Computed values

Within HSE06 on r2SCAN geometries, an In atom (with a share of the trapped electrons; neighbours O at 2.16, 2.22, 2.24, 2.27 and 2.36 Å; nearest metal Ga at 2.76 Å; 4.39 Å from the defect) at interstitial H (charge -1; as a hydroxyl; nearest metals Zn at 2.3 Å, Zn at 2.5 Å, In at 2.6 Å, In at 2.6 Å and Ga at 3.0 Å) in melt-quenched amorphous InGaZnO4 (quench rate 3 K/ps) (remark: such values missed their lab check, which had only other elements; a learned potential made the glass; it may ionize in a larger cell; metals trap two of the electrons, and in HSE06 such forms are almost never as stable as charge +1) is found to have a C_Q(¹¹⁵In) of 143 MHz and an electric field gradient asymmetry parameter of 0.74.